Calculated properties

crystal & symmetry & system & theory & remark & result \\
\hline
Si-I & - & Te-O pair (Te_Si–O_i), charge +1, spin 1/2, about Cs symmetry, nucleus: Te with 4 Si at 2.58 to 2.68 Å, part of the defect, 2.68 Å from the atom with the most spin & hybrid DFT (HSE06) & probably depends on the cell's size & integrated spin magnetization in the atom's Voronoi volume 0.019 electrons; site-projected net spin of s character (PAW sphere) 0.040 electrons; site-projected net spin of p character (PAW sphere) -0.023 electrons; integrated d spin density inside the atomic PAW sphere 0.004 electrons \\
monoclinic ZrO2 & P21/c & La on Zr's site next to Ta on Zr's site, charge +1, spin 1/2, about C1 symmetry, nucleus: Zr with 7 O at 2.03 to 2.27 Å, 2.27 Å from the atom with the most spin & hybrid DFT (HSE06) & a lower, rearranged state exists & integrated spin magnetization in the atom's Voronoi volume -0.005 electrons; site-projected net spin of s character (PAW sphere) -0.001 electrons; integrated d spin density inside the atomic PAW sphere -0.003 electrons \\
wurtzite ZnO & - & Ag-N pair (AgZn–NO), charge +3, spin 1/2, about Cs symmetry, nucleus: Ag with 2 O at 2.00 Å and 1 N at 2.04 Å, part of the defect, 2.04 Å from the atom with the most spin & r²SCAN on HSE06 geometries & - & integrated spin magnetization in the atom's Voronoi volume -0.030 electrons \\
baddeleyite-type HfO2 & - & Ba-Ta pair (BaHf–TaHf), charge -2, spin 1/2, about C1 symmetry, nucleus: Ba with 7 O at 2.36 to 2.59 Å, part of the defect, 3.35 Å from the atom with the most spin & r²SCAN on HSE06 geometries & - & integrated spin magnetization in the atom's Voronoi volume 0.001 electrons \\
sinoite (Si2N2O) & - & P-P pair (PSi–PSi), charge +1, spin 1/2, about C1 symmetry, nucleus: P with 3 N at 1.66 to 1.67 Å, part of the defect and with the most spin & PBEsol on HSE06 geometries & this charge is never the stable one & integrated spin magnetization in the atom's Voronoi volume 0.435 electrons \\
rutile SnO2 & - & N-N pair (NO–NO), charge +2, spin 1, about C1 symmetry, nucleus: Sn with 5 O at 2.01 to 2.06 Å and 1 N at 2.34 Å, 2.34 Å from the atom with the most spin & hybrid DFT (HSE06) & - & integrated spin magnetization in the atom's Voronoi volume 0.033 electrons; site-projected net spin of s character (PAW sphere) 0.011 electrons; site-projected net spin of p character (PAW sphere) 0.016 electrons; integrated d spin density inside the atomic PAW sphere 0.014 electrons; f-projected spin magnetization within the atom's PAW sphere 0.003 electrons \\
hexagonal La2O3 & P-3m1 & Cr on La's site, charge +1, spin 1, about C3v symmetry, nucleus: La with 7 O at 2.36 to 2.67 Å, 3.98 Å from the atom with the most spin, mean of 6 alike & DD-PBE0 on HSE06 geometries & - & integrated spin magnetization in the atom's Voronoi volume 0.001 electrons \\
diamond (C) & - & Mg-Si pair (MgC–SiC), charge +1, spin 1/2, about Cs symmetry, nucleus: Si with 3 C at 1.82 Å and 1 Mg at 2.23 Å, part of the defect, 2.38 Å from the atom with the most spin & PBEsol on HSE06 geometries & probably depends on the cell's size & integrated spin magnetization in the atom's Voronoi volume 0.013 electrons \\
wurtzite AlN & P63mc & Be-Ti pair (BeAl–TiAl), charge -1, spin 1/2, about Cs symmetry, nucleus: Al with 4 N at 1.85 to 1.90 Å, 3.22 Å from the atom with the most spin, mean of 2 alike & hybrid DFT (HSE06) & - & integrated spin magnetization in the atom's Voronoi volume 0.004 electrons; site-projected net spin of s character (PAW sphere) 0.001 electrons; site-projected net spin of p character (PAW sphere) 0.001 electrons; integrated d spin density inside the atomic PAW sphere 0.001 electrons \\
4H-SiC & P63mc & C on Si's site next to vanadium (V, which isn't a vacancy) on Si's site, 4H polytype, charge 0, spin 1/2, on the quasi-cubic site of Si and the quasi-cubic site of Si, about C1 symmetry, nucleus: Si with 4 C at 1.87 to 1.89 Å, 3.14 Å from the atom with the most spin & r²SCAN on HSE06 geometries & - & integrated spin magnetization in the atom's Voronoi volume 0.012 electrons \\
alpha-quartz SiO2 & - & C-K pair (C_Si–K_i), charge 0, spin 1/2, about C1 symmetry, nucleus: Si with 4 O at 1.59 to 1.64 Å, 2.74 Å from the atom with the most spin & r²SCAN on HSE06 geometries & - & integrated spin magnetization in the atom's Voronoi volume 0.004 electrons \\
HfZrO4 & Pc & W on Hf's site next to interstitial O, polar orthorhombic phase, Hf and Zr in alternate (001) planes, charge -1, spin 1/2, about C1 symmetry, nucleus: Hf with 7 O at 2.02 to 2.35 Å, 3.66 Å from the atom with the most spin & r²SCAN on HSE06 geometries & - & integrated spin magnetization in the atom's Voronoi volume 0.005 electrons \\
ZB GaAs & - & substitutional Cr impurity at the Ga site (CrGa), charge 0, spin 3/2, about C3v symmetry, nucleus: As with 4 Ga at 2.45 to 2.46 Å, 6.18 Å from the atom with the most spin, mean of 6 alike & DD-PBE0 on HSE06 geometries & - & integrated spin magnetization in the atom's Voronoi volume -0.015 electrons \\
zinc-blende Si0.5Ge0.5 & F-43m & vanadium interstitial, an ordered alloy, charge 0, spin 1/2, about C3v symmetry, nucleus: Ge with 4 Si at 2.40 to 2.48 Å and 1 V at 2.78 Å, 2.78 Å from the atom with the most spin, mean of 3 alike & PBEsol on HSE06 geometries & the ground state is unsure & integrated spin magnetization in the atom's Voronoi volume 0.042 electrons \\
zircon-type HfSiO4 & - & La-Si pair (LaHf–SiHf), charge -2, spin 1/2, about C1 symmetry, nucleus: Si with 3 O at 1.71 to 1.77 Å, part of the defect and with the most spin & r²SCAN on HSE06 geometries & - & integrated spin magnetization in the atom's Voronoi volume 0.623 electrons \\
cubic MgO & Fm-3m & substitutional Cu impurity at the Mg site (CuMg), charge 0, spin 1/2, about D4h symmetry, nucleus: Cu with 6 O at 2.03 to 2.16 Å, part of the defect and with the most spin & hybrid DFT (HSE06) & - & integrated spin magnetization in the atom's Voronoi volume 0.765 electrons; site-projected net spin of s character (PAW sphere) 0.007 electrons; site-projected net spin of p character (PAW sphere) -0.002 electrons; integrated d spin density inside the atomic PAW sphere 0.770 electrons \\
rutile GeO2 & P42/mnm & substitutional Cr impurity at the Ge site (CrGe), charge 0, spin 1, about D2h symmetry, nucleus: Cr with 6 O at 1.89 to 1.90 Å, part of the defect and with the most spin & r²SCAN on HSE06 geometries & - & integrated spin magnetization in the atom's Voronoi volume 1.973 electrons \\
monoclinic Ga2O3 & - & Ti-H pair (Ti_Ga–H_i), charge +1, spin 1/2, on the Ga site with 6 O at a mean 2.00 Å, about C1 symmetry, nucleus: Ti with 6 O at 1.95 to 2.21 Å, part of the defect and with the most spin & r²SCAN on HSE06 geometries & - & integrated spin magnetization in the atom's Voronoi volume 0.898 electrons \\
diamond-cubic Ge & Fd-3m & As-vacancy complex (AsGe–VGe), at the measured lattice, charge 0, spin 1/2, about Cs symmetry, nucleus: Ge with 3 Ge at 2.47 to 2.55 Å, 3.52 Å from the atom with the most spin, mean of 2 alike & hybrid DFT (HSE06) & probably depends on the cell's size; sensitive to the k-mesh & integrated spin magnetization in the atom's Voronoi volume 0.046 electrons; site-projected net spin of s character (PAW sphere) 0.009 electrons; site-projected net spin of p character (PAW sphere) 0.016 electrons; integrated d spin density inside the atomic PAW sphere 0.002 electrons \\
β-Si3N4 & P63/m & Os on Si's site, charge +2, spin 1, about Cs symmetry, nucleus: Si with 4 N at 1.71 to 1.76 Å, 3.02 Å from the atom with the most spin, mean of 2 alike & PBEsol on HSE06 geometries & the ground state is unsure & integrated spin magnetization in the atom's Voronoi volume 0.013 electrons \\
cubic Y2O3 & - & Hf-N pair (HfY–NO), charge -1, spin 1/2, on the Y site with 6 O at a mean 2.28 Å, about C1 symmetry, nucleus: Y with 6 O at 2.25 to 2.38 Å, 3.8 Å from the atom with the most spin & r²SCAN on HSE06 geometries & - & integrated spin magnetization in the atom's Voronoi volume 0.125 electrons \\
zinc-blende GaP & F-43m & P-on-Ga antisite (PGa), charge +1, spin 1/2, about C3v symmetry, nucleus: P with 4 P at 2.25 to 2.57 Å, part of the defect, 2.57 Å from the atom with the most spin & PBEsol on HSE06 geometries & - & integrated spin magnetization in the atom's Voronoi volume 0.163 electrons \\